First-principles data

crystal & case & method & remark & result \\
\hline
gaseous NbOF2 & name: difluorooxoniobium & binary-encounter-Bethe (BEB) theory on Hartree-Fock orbitals with an ωB97M-V threshold & not checked against measurements; Hartree-Fock's electronic state may differ from DFT's & total cross section for ionization by electron impact at 10 eV 0.0551 Å²; total cross section for ionization by electron impact at 12 eV 0.195 Å²; total cross section for ionization by electron impact at 15 eV 0.453 Å²; total cross section for ionization by electron impact at 20 eV 1.45 Å²; total cross section for ionization by electron impact at 30 eV 3.54 Å²; total cross section for ionization by electron impact at 50 eV 5.62 Å² \\
the gas-phase reaction SiI(NMe2)3 → SiI(NMe2)2 + NMe2 & - & a collision-limit estimate on CCSD(T)//PBE0-D3(BJ) & not checked against measurements & log10 of an upper bound on the high-pressure rate constant in s⁻¹ at 200 °C -23.8; log10 of an upper bound on the high-pressure rate constant in s⁻¹ at 300 °C -16.1; log10 of an upper bound on the high-pressure rate constant in s⁻¹ at 400 °C -10.7 \\
reaction Ru(dmbd)(CO)3* → Ru(CO)3* + dmbd* on Ru(10-15) & dmbd: 2,3-dimethylbutadiene & r2SCAN+rVV10//rev-vdW-DF2 & the same calculation in rev-vdW-DF2 missed its lab check; the path may rise further; it probably has a faster way to split; only an estimate, as no saddle converged & activation energy (E$_{a}$) relative to the adsorbed reactant state 0.88 eV; apparent activation energy relative to the gas-phase reactant -3.89 eV \\
low-density non-crystalline InGaZnO$_{4}$ (mass density 4.75 g/cm³) & O atom (bonded to 1 In and 2 Ga; 3.60 Å from the defect) at an O vacancy (charge 0; the missing O was bonded to 1 In, 1 Ga and 1 Zn; nearest metals In at 1.6 Å, Ga at 1.7 Å, Zn at 1.8 Å, In at 3.7 Å and Zn at 4.0 Å) & LAK on r2SCAN geometries & such values missed their lab check; a learned potential made the glass & ¹⁷O C_Q 3.69 MHz \\
clean Ge(001)-(2×1) surface & reaction SiH2Cl2(g) → SiHCl2* + H* (dissociative adsorption; SiHCl2 goes to the Ge atom and H to the Si atom) at the two atoms of one dimer (bare Ge and bare Si), surface supercell of 2.56 nm² & RPBE//r2SCAN+rVV10 & not checked against measurements & precursor-state adsorption energy before reaction (negative = bound) 0.40 eV; ΔE$_{rxn}$ from the separated reactants to the product -1.07 eV \\
free pair of neutral sulfur and cesium atoms & state: lowest found, energy reference: free atoms & scalar-relativistic ωB97M-V & not checked against measurements & interaction energy at a separation of 0.25 Å 9119.4 eV; interaction energy at a separation of 0.3 Å 6065.6 eV; interaction energy at a separation of 0.35 Å 4095.9 eV; interaction energy at a separation of 0.4 Å 2872.4 eV; interaction energy at a separation of 0.45 Å 2089.8 eV; interaction energy at a separation of 0.5 Å 1569.8 eV \\
free pair of neutral sodium and magnesium atoms & for the lowest-energy unrestricted determinant found & scalar-relativistic r2SCAN & - & number of spin-up minus spin-down electrons with the atoms 0.8 Å apart 1; number of spin-up minus spin-down electrons with the atoms 0.9 Å apart 1; number of spin-up minus spin-down electrons with the atoms 1 Å apart 1; number of spin-up minus spin-down electrons with the atoms 1.1 Å apart 1; number of spin-up minus spin-down electrons with the atoms 1.2 Å apart 1; number of spin-up minus spin-down electrons with the atoms 1.3 Å apart 1 \\
SiBrCl$_{3}$(ads) on Si-terminated TiSi$_{2}$(111), C54 phase & - & optB88-vdW//rev-vdW-DF2 & the same calculation in rev-vdW-DF2 missed its lab check on binding energies & ΔG$_{ads}$ (harmonic approximation, 200 °C, 10 Pa) 0.74 eV; ΔG$_{ads}$ (harmonic approximation, 300 °C, 10 Pa) 0.98 eV; ΔG$_{ads}$ (harmonic approximation, 400 °C, 10 Pa) 1.23 eV \\